DFT results

| formula | symmetry | case | method | remark | result |
|---|---|---|---|---|---|
| Fe2AgS3 | P21/c | (001) surface, 10.6 Å film | PBEsol+DMFT | - | maximum long-time d-shell magnetic moment in the paramagnetic phase 2.216 μB; maximum instantaneous local moment of a d shell 2.595 μB |
| V$_{3}$Ba$_{2}$O$_{9}$ | P2$_{1}$, #4 | La on the Ba site (10-fold site), 1 in every 4 substituted | HSE06 | doubtful: it includes the strain energy of another functional's geometry | substitutional energy -1.4 eV |
| Ta2VFe3 | P63/mmc | (10-10) surface, 4.2 Å film | PBEsol | - | DOS within ~0.2 eV of E$_{F}$ 1.677 states/eV per atom; near-E$_{F}$ spin polarization -8.81 %; highest spin moment of any atom 1.946 μB |
| Cd$_{6}$MgTe$_{7}$ | Cm, #8 | Zn on the Cd site (site 3 of 3), 1 in every 12 substituted | r2SCAN | - | unit-cell edge length a 7.973 angstrom; b-axis length 32.25 angstrom; c-axis lattice parameter 4.608 angstrom; avg. dopant–NN distance (4 neighbors) 2.679 angstrom; change in cell volume per atom -1.455 % |
| Au$_{2}$CaSi$_{2}$ | I4/mmm, #139 | (100)-oriented surface, 12.9 Å thin film | TM | doubtful: it includes the strain energy of another functional's geometry | surface energy 1.2 J/m2 |
| Bi$_{2}$In$_{3}$Ba$_{2}$ | C2/m, #12 | (100)-oriented surface, 11.5 Å thin film | optB88-vdW | - | electron work function 3.5 eV |
| AlCu$_{2}$Ta | P4/mmm, #123 | (110)-oriented surface, 8.1 Å thin film | optB88-vdW | doubtful: it includes the strain energy of another functional's geometry | surface energy 2.0 J/m2 |
| RuCo$_{2}$Ti$_{3}$Si$_{3}$ | Amm2, #38 | - | HSE06 | doubtful: the average over energy may be far from the value at the Fermi level itself, and can even change the other way | DOS within ~0.4 eV of E$_{F}$ 0.336 states/eV per atom |